Computed values

Calculations on hexagonal V2Be3Zn (No. 194) with PBEsol yield a cell volume per atom of 10.3 Å3/atom. With r²SCAN, we obtain for the (211) surface of Ca2LaNdO4 (Imma) a surface energy of 0.97 J/m². With r2SCAN+U, we obtain for the (110) cubic Ba2FeSbO6 surface (No. 225) a surface energy of 1.31 J/m². With r2SCAN+rVV10, we obtain for trigonal Ag2TeCl6 (No. 162) a cell volume per atom of 24.7 Å3/atom. Calculations on the (010) monoclinic SrIrO4 surface (No. 8) with r²SCAN yield a surface energy of 0.35 J/m². With PBEsol, we obtain for the (101) tetragonal K4AgAu surface (No. 97) a surface energy of 0.10 J/m². Calculations on the (201) tetragonal Ca7ZrTi8N16 surface (No. 99) with r²SCAN yield a surface energy of 1.15 J/m². With r²SCAN, we obtain for hexagonal MoReB4 (No. 187) a crystallographic density Dx of 9.71 g/cc, a formation energy ΔEcp relative to the most competing phases of 57 meV per atom, a cohesion energy of 6.72 eV per atom and a total DOS at the Fermi energy of 0.28 per eV per atom.